Calculated properties

Ti3Nb3Si2 in P21/m, 2 + 2 superlattice / DFT (r2SCAN) / average distance from Ti to its 12 nearest neighbors: 2.845 Å / average distance from Nb to its 12 nearest neighbors: 2.870 Å